Computed values

MgVO3 (Cmcm), Ta substituting for V, 1 in 6 | TASK | cell spin magnetic moment: 4 Bohr magnetons | max. atomic spin moment m<sub>s</sub>: 1.133 Bohr magnetons
monoclinic Ag<sub>5</sub>Al<sub>6</sub> (001) surface (C2/m, #12), t<sub>film</sub> = 13.3 Å | HISS (remark: doubtful) | average DOS within approximately ±0.2 eV of the Fermi level: 0.334 states/eV per atom
monoclinic As<sub>2</sub>Ga<sub>3</sub>In<sub>3</sub>P<sub>2</sub>Sb<sub>2</sub> (C2, #5) | DFT-r2SCAN | harmonic average of the effective mass of holes over crystal directions: 0.075 mₑ | ΔH<sub>mix</sub> relative to In<sub>3</sub>Ga<sub>3</sub>P<sub>2</sub>Sb<sub>4</sub> (C222) and In<sub>3</sub>Ga<sub>3</sub>P<sub>2</sub>As<sub>4</sub> (C222): 7.673 meV atom⁻¹
S<sub>2</sub>SnZn, two-dimensional crystal | DFT-HSE06 (remark: doubtful) | EA: 3.85 eV
monoclinic Al<sub>2</sub>CFe<sub>2</sub>La<sub>2</sub> (C2/m, #12), Lu<sub>La</sub>, 1 of 8 replaced | PET-OMat-S (machine-learned potential) | ΔE<sub>sub</sub>: 0.01 eV
A15 AuV<sub>3</sub> (Pm-3n, #223), Sc<sub>V</sub>, 1 of 24 replaced | DFT-PBEsol | average DOS within approximately ±0.4 eV of the Fermi level: 1.344 states/eV per atom
tetragonal Cu<sub>4</sub>Pd<sub>5</sub> (I4/mmm, #139) | WC (remark: doubtful: it includes the strain energy of another functional's geometry) | formation enthalpy: -0.06 eV per atom
cubic AlNiPdRh (F-43m, #216) | DFT-PBEsol | average DOS within approximately ±0.4 eV of the Fermi level: 1.171 states/eV per atom | spin polarisation near the Fermi level: -42.87 % | max. atomic spin moment m<sub>s</sub>: 0.588 Bohr magnetons
orthorhombic AuGa<sub>6</sub>Ru<sub>5</sub> (001) surface (Immm, #71), t<sub>film</sub> = 19.1 Å | DFT-r2SCAN | average DOS within approximately ±0.2 eV of the Fermi level: 0.499 states/eV per atom
monoclinic Al<sub>2</sub>InN<sub>2</sub>P (Cm, #8), As<sub>N</sub> (site 3 of 4), 1 of 12 replaced | DFT-PBEsol | calculated widest gap in the density of states around E<sub>F</sub>: 0.229 eV | calculated energy of the lowest unoccupied state relative to the highest occupied state: 0.229 eV
rhombohedral NSnTi<sub>2</sub> (R3m, #160) | DFT-PBEsol | Debye temperature from elastic constants: 480.0 K
MgCdZnSe3 (P3m1) | DFT-HSE06 | calculated E<sub>gap</sub>: 2.04 eV